Simulation summary

Task: estimate the r²SCAN result for the carbon vacancy in the carbon core of the 90° basal Shockley partial dislocation in SiC [P63mc] (4H polytype, Burgers vector 1/3⟨1-100⟩, line along ⟨11-20⟩, glide plane (0001), core structure: glide set, with the single-period reconstruction, one defect per 12.3 Å of line).
Answer: distance of the lowest-energy site from the dislocation core centre, charge state 0 0.8 Å and ΔV/V (Voronoi) of its most favorable site in the clean core (q = 0) -7.6 %